Computed values

formula; symmetry; functional; remark; result
PaCuGeO; P4/nmm, no. 129; r2SCAN meta-GGA; -; "mean Bader charge on protactinium atoms 2.24 e; mean Bader charge on copper atoms -0.12 e; mean Bader charge on germanium atoms -0.81 e; mean Bader charge on oxygen atoms -1.31 e"
Ca3LaBi3; P213, no. 198; r2SCAN+rVV10; -; "La 5d orbital occupancy per atom 2.1; La 4f orbital occupancy per atom 0.2; centroid of the occupied La 4f PDOS (E_VBM = 0) -1.15 eV; Bi 6s orbital occupancy per atom 1.7; centroid of the occupied Bi 6s PDOS (E_VBM = 0) -10.32 eV; Bi 6p orbital occupancy per atom 4.5"
K2BiAlTe4; I-42m; r2SCAN+rVV10; -; E(VB) − E(VB−1) 0.69 eV
Rb3TlV2Cl9; C2/m, no. 12; HSE06 hybrid DFT; -; maximum magnitude of the atomic-sphere moment μ(V) 2.35 μB
SrMg3Pd; Pm-3m, no. 221; r2SCAN meta-GGA; -; "interband ε2 at 3 eV 8.0; interband ε2 at 5 eV 2.4"
CsBaHg4; P6/mmm, no. 191; r2SCAN meta-GGA; -; "interband ε2 at 3 eV 8.4; interband ε2 at 5 eV 2.1"
K6PtAs2; R-3m, no. 166; r2SCAN+rVV10; -; formation energy per atom -0.44 eV atom⁻¹
Y4BiTe3; Cmmm, no. 65; r2SCAN+rVV10; -; formation energy per atom -1.46 eV atom⁻¹
C28H28MnN6O12; P-1, no. 2; r2SCAN+rVV10; -; "average Bader volume per N atom 13.8 Å3; average Bader volume per H atom 4.4 Å3; average Bader volume per Mn atom 10.6 Å3; average Bader volume per C atom 9.0 Å3; average Bader volume per O atom 17.7 Å3"
NpSCl; Pmmn, no. 59; r2SCAN+rVV10; -; energy separation to the next valence band of the same spin 0.14 eV
LaBi2Cu2O4S2; I4/mmm, no. 139; r2SCAN+rVV10; -; magnetic moment per atom 0.00 Bohr magnetons per atom
La3Pt8Ge3; C2/m, no. 12; r2SCAN meta-GGA; metallic, and in good metals electrons carry most of the heat; "Pugh's ratio B/G 3.52; speed of longitudinal sound waves 3.72 km/s; vt 1.69 km/s; average speed of sound 1.91 km/s; T_Debye 211 K; theoretical minimum κL 0.55 W/m-K"
ZrFe4P2; P42/mnm, no. 136; r2SCAN meta-GGA; -; "reflectance (λ = 450 nm) 51 %; reflectance (λ = 550 nm) 50 %; reflectance (λ = 633 nm) 51 %; reflectance (λ = 650 nm) 52 %"
C10H10CoI; Cmcm; r2SCAN+rVV10; -; "rigidity modulus 6.0 GPa; Young's modulus 15.2 GPa; Poisson's ratio σ 0.27; D_calc 2.22 g/cm^3; incompressibility K 10.8 GPa; universal elastic anisotropy (AU) 0.87"
AgB2PO6; C2/c; r2SCAN+rVV10; -; "mean Bader charge on silver atoms 0.70 e; mean Bader charge on boron atoms 2.46 e; mean Bader charge on phosphorus atoms 3.86 e; mean Bader charge on oxygen atoms -1.58 e"
NiPt2Au; R-3m, no. 166; r2SCAN meta-GGA; -; "Ni 3d orbital occupancy per atom 8.6; centroid of the occupied Ni 3d PDOS (EF = 0) -2.54 eV; Pt 5d orbital occupancy per atom 9.0; centroid of the occupied Pt 5d PDOS (EF = 0) -3.40 eV; Au 5d orbital occupancy per atom 9.7; centroid of the occupied Au 5d PDOS (EF = 0) -4.48 eV"
Mg4Pt2GaSi; P-6m2, no. 187; r2SCAN meta-GGA; -; formation energy per atom -0.70 eV atom⁻¹
C14H14N4O6; P-1, no. 2; r2SCAN+rVV10; -; "E_above_hull 183 meV per atom; cohesion energy 5.04 eV atom⁻¹; D_calc 1.71 g/cm^3"
AgGa2Al3; C2/m, no. 12; r2SCAN meta-GGA; -; density of states at the Fermi level 0.38 per eV per atom
Rh5Zn3; Cmmm, no. 65; r2SCAN meta-GGA; -; "Drude plasma energy ħΩ_p 3.56 eV; √⟨v_F²⟩ 2.78 ×10⁵ m/s; bulk resistivity × electron mean free path 12.0 ×10⁻¹⁶ Ω m²; ωp,min 3.23 eV; largest intraband plasma frequency 3.97 eV; resistivity scaling figure of merit ρλ for the best axis 9.86 ×10⁻¹⁶ Ω m²"
Ba5Ru2O9Cl2; P63/mmc, no. 194; r2SCAN meta-GGA; -; "Ru-site Vzz -1.03 ×10²¹ V/m²; EFG asymmetry (Ru) 0.12; absolute value of eQV_zz/h at the ruthenium nucleus 11.5 MHz; highest Ru NQR frequency 3.43 MHz; Cl-site Vzz -0.40 ×10²¹ V/m²; EFG asymmetry (Cl) 0.02"
Ag3Zn; I4/mmm; r2SCAN meta-GGA; -; "distance between nearest silver atoms 2.85 Å; first-neighbor distance r(Ag–Zn) 2.85 Å"
CrCoAs; Pnma, no. 62; r2SCAN meta-GGA; -; density of states at the Fermi level 0.35 per eV per atom
PdAs4; P21/c; r2SCAN meta-GGA; -; "distance between nearest arsenic atoms 2.46 Å; first-neighbor distance r(Pd–As) 2.55 Å"